DFT results

La2IrPt3Si4 (P-4m2); r²SCAN; abs. cross section per particle volume (small sphere in water, 400–700 nm) 16 μm²/μm³; abs. cross section per particle volume (small sphere in water, 700–1350 nm) 7.4 μm²/μm³
Y3Ag2Si3 (Cmcm); r²SCAN; mean Bader atomic volume of yttrium 16.9 Å³; mean Bader atomic volume of silver 21.3 Å³; mean Bader atomic volume of silicon 23.6 Å³
NbNi14In (P4/mmm); r²SCAN; shortest Ni–Ni distance 2.44 Å; shortest Nb–Ni distance 2.54 Å; shortest Ni–In distance 2.54 Å
Cu2BeSnTe4 (I-4); r²SCAN+rVV10; VB1–VB2 splitting 0.00 eV
W9C4 (R32); r²SCAN; mean Bader atomic volume of tungsten 14.4 Å³; mean Bader atomic volume of carbon 9.1 Å³
CeAl(BO3)2 (R-3); r²SCAN+U; formation energy relative to the convex hull 7 meV atom⁻¹; calculated density 4.54 g cm⁻³
Pd6CuAl2 (P42/mnm); r²SCAN; V_zz(Cu) 1.11 ×10²¹ V/m²; EFG asymmetry parameter η at the Cu site 0.64; magnitude of e²qQ/h at the Cu site 5.92 MHz; highest NQR transition frequency for Cu 3.16 MHz; V_zz(Al) -0.53 ×10²¹ V/m²; EFG asymmetry parameter η at the Al site 0.31
La2Pt3Zn4Ga (P-4m2); r²SCAN; optical dielectric constant (real part, 633 nm) -7.1; imaginary part of the relative permittivity at 633 nm 15
TlAcNb2O7 (P4/mmm); r²SCAN; formation energy relative to the convex hull 25 meV atom⁻¹; crystal binding energy relative to isolated atoms 6.39 eV/atom; calculated density 7.10 g cm⁻³; DFT+SOC formation energy -2.878 eV/atom
Ti2Te3 (P21/m); r²SCAN+rVV10; intraband plasma frequency 1.13 eV; rms band velocity at the Fermi level 1.68 ×10⁵ m/s; λ × ρ_0 70.5 ×10⁻¹⁶ Ω m²; smallest intraband plasma frequency 0.61 eV; Drude plasma energy (maximum over directions) 1.39 eV; resistivity–mean free path product along the best axis 47.7 ×10⁻¹⁶ Ω m²
Sr2La2MgMnO8 (C2/m); r²SCAN+U; Bader partial charge averaged over Sr sites 1.59 e; Bader partial charge averaged over La sites 2.09 e; Bader partial charge averaged over Mg sites 1.74 e; Bader partial charge averaged over Mn sites 1.99 e; Bader partial charge averaged over O sites -1.39 e
Sn4SbTe3 (I4/mmm); r²SCAN+rVV10; unscreened free-electron (Drude) plasma energy 4.18 eV; lowest principal unscreened plasma frequency 2.96 eV; lowest plasmon energy 14.86 eV; localised surface plasmon Q factor (−ε_1/ε_2) for 633 nm light 0.62; total solar absorptance of an opaque surface 29 %; T_lum (film thickness 10 nm) 12 %
Pd4B (C2/c); r²SCAN; shear modulus 38.3 GPa; elastic modulus 107 GPa; Poisson's ratio σ 0.40; calculated density 10.7 g cm⁻³; bulk modulus −V(∂P/∂V) 169 GPa; universal anisotropic index 0.11
C13H10ClN3O3 (P-1); r²SCAN+rVV10; mean Bader atomic volume of carbon 8.7 Å³; mean Bader atomic volume of hydrogen 5.4 Å³; mean Bader atomic volume of oxygen 16.3 Å³; mean Bader atomic volume of nitrogen 14.1 Å³; mean Bader atomic volume of chlorine 28.8 Å³
Na2Sc2NpS6 (C2/m); r²SCAN; mean Bader atomic volume of sodium 9.5 Å³; mean Bader atomic volume of scandium 10.2 Å³; mean Bader atomic volume of neptunium 18.7 Å³; mean Bader atomic volume of sulfur 32.2 Å³
Fe2As (P4/nmm); r²SCAN; mean Bader atomic volume of iron 11.2 Å³; mean Bader atomic volume of arsenic 19.5 Å³
Mg6Ag10Zn (P-31m); r²SCAN; resistivity × MFP, worst axis 11.7 ×10⁻¹⁶ Ω m²
NpPtSb (F-43m); r²SCAN; electron effective mass 0.07 mₑ
LiMg3Zn (Cmcm); r²SCAN; number of 3d electrons per zinc atom in filled states 10; Zn 3d-band center vs. E_F (occupied states) -7.55 eV
MgRh3(SO4)6 (R3); r²SCAN; shear modulus 39.1 GPa; elastic modulus 97.5 GPa; Poisson's ratio σ 0.25; calculated density 3.56 g cm⁻³; bulk modulus −V(∂P/∂V) 63.9 GPa; universal anisotropic index 0.49
Rb3NdBi2Se6 (C2/m); r²SCAN+rVV10; mean Bader atomic volume of rubidium 28.5 Å³; mean Bader atomic volume of neodymium 20.4 Å³; mean Bader atomic volume of bismuth 24.1 Å³; mean Bader atomic volume of selenium 38.0 Å³
Ca5Zn2In (I4/mcm); r²SCAN; resistivity × MFP, worst axis 33.0 ×10⁻¹⁶ Ω m²; spin polarization of the current -28 %
K4CdV5O15Cl (P4); r²SCAN; calculated a_V (lowest direct gap) 1.24 eV; bulk modulus −V(∂P/∂V) 32.7 GPa
Pb8Y6OF32 (R-3); r²SCAN; Bader partial charge averaged over Pb sites 1.61 e; Bader partial charge averaged over Y sites 2.41 e; Bader partial charge averaged over O sites -1.25 e; Bader partial charge averaged over F sites -0.81 e
GeS2 (I-42d); r²SCAN; electron DOS effective mass 2.3 mₑ; effective density of states in the conduction band at 300 K 8.5e+19 cm^-3; spacing of the two lowest CBs 0.00 eV; hole effective mass 1.4 mₑ; m*_DOS,h 1.9 mₑ; effective density of states in the valence band at 300 K 6.7e+19 cm^-3
Tb10B2Br15 (P-1); r²SCAN+rVV10; number of 5d electrons per terbium atom in filled states 1.9; Tb 5d-band center vs. E_F (occupied states) -3.20 eV; number of 2p electrons per boron atom in filled states 2.6; B 2p-band center vs. E_F (occupied states) -1.61 eV; number of 4p electrons per bromine atom in filled states 5.3; Br 4p-band center vs. E_F (occupied states) -5.28 eV
Nb5Ge3B (P63/mcm); r²SCAN; intraband plasma frequency 3.32 eV; rms band velocity at the Fermi level 3.60 ×10⁵ m/s; λ × ρ_0 17.4 ×10⁻¹⁶ Ω m²; smallest intraband plasma frequency 3.27 eV; Drude plasma energy (maximum over directions) 3.42 eV; resistivity–mean free path product along the best axis 16.4 ×10⁻¹⁶ Ω m²
Cs2SrMgI6 (Fm-3m); r²SCAN+rVV10 shifted to the HSE06 gap; refractive index in the long-wavelength limit 1.89; optical permittivity ε_opt 3.56; index of refraction at 589 nm 1.94; Abbe number 23; lowest photon energy with direct absorption coefficient α_dir ≥ 1 μm⁻¹ 4.42 eV; calculated absorption onset relative to the band gap 0.41 eV
Ba3PuTe4 (Cmmm); r²SCAN+rVV10; magnetization 0.21 T; degree of spin polarisation at the Fermi energy 69 %
C11H12O2 (P-1); r²SCAN+rVV10; Bader partial charge averaged over C sites 0.14 e; Bader partial charge averaged over H sites 0.08 e; Bader partial charge averaged over O sites -1.24 e
ScTiAs (I4/mmm); r²SCAN; net spin moment 0.00 μB/atom
Ba2CuPoO6 (Fm-3m); r²SCAN; stiffness matrix element C11 182 GPa; stiffness matrix element C12 103 GPa; stiffness matrix element C44 81.8 GPa